Simulation summary

A magnesium-vacancy complex (Mg_C–V_C) in cubic C (No. 227) (q = +1, S = 3/2, ~C_2h) was studied in hybrid DFT (HSE06) (remark: such values missed their lab check; a state with opposed spins is lower; the ground state is unsure; not corrected for spin contamination; values under 150 MHz may be the supercell's), where its spin-spin dipolar zero-field splitting parameter D equals -799 MHz and its magnitude of the zero-field splitting parameter E (spin-spin contribution only) equals 70 MHz.